Computed values

With SevenNet-l3i5 (machine-learned potential), we obtain for Sn3SbO4F3 (R3) a cell volume per atom of 20.3 A^3/atom. With vdW-DF3-opt1, we obtain for KScSe$_{2}$ (P$\bar{3}$m1) a theoretical E$_{g}$ of 1.38 eV. With DD-RSH-CAM, we obtain for cubic BaSnO$_{3}$ (Pm$\bar{3}$m) a theoretical E$_{g}$ of 3.90 eV. As measured, BaSnO3 (Pm-3m) has a band gap of 3.0 eV (cubic perovskite, indirect, approximate). With r2SCAN, we obtain for CdPt$_{5}$Sb (P4/mmm) (remark: without LO-TO splitting) a highest phonon wavenumber at q = 0 (without LO–TO splitting) of 203 cm^-1. With r2SCAN, we obtain for AuPd3 (I4/mmm) (on the lattice of AuCu3) an ab-plane ρ × λ of 6.502 10⁻¹⁶ Ω m² and a ρλ along the c-axis of 7.134 10⁻¹⁶ Ω m². With rVV10, we obtain for AlGaSSe$_{2}$ (R3m) a heat of formation of -0.79 eV atom⁻¹. With r²SCAN+D3(BJ), we obtain for SnWS$_{4}$ (R3m) a heat of formation of -0.53 eV atom⁻¹. Calculations on CaPtN (P4$_{2}$/mmc) ((110) in-plane biaxial strain of +1.5%) with r²SCAN+SOC yield an electronic DOS in a window of about ±0.2 eV centered on the Fermi energy of 0.289 states/eV per atom, a total energy per atom referenced to zero strain of 2.663 meV atom⁻¹ and an average in-plane normal stress (+ tensile, − compressive) of 1.659 GPa. With HSE06, we obtain for BaAgAuF6 (C2) a lowest optical phonon frequency at Γ (imaginary shown as negative) of 32.53 cm^-1. Calculations on BaAg$_{3}$In (I4mm) with HSE06 yield a theoretical E$_{g}$ of 0.00 eV. Calculations on Mg$_{2}$HgO$_{3}$ (R$\bar{3}$m) with PBEsol yield a m$_{h}$* (harmonic average over directions) of 1.095 m₀, a G$_{VRH}$ of 33.29 GPa, a VRH-averaged elastic modulus E of 91.56 GPa, a single-crystal elastic constant C11 of 191.4 GPa and a single-crystal elastic constant C12 of 67.57 GPa. With r2SCAN, we obtain for Ir$_{3}$Si$_{2}$ (P$\bar{3}$m1) a cell volume per atom of 14.1 A^3/atom.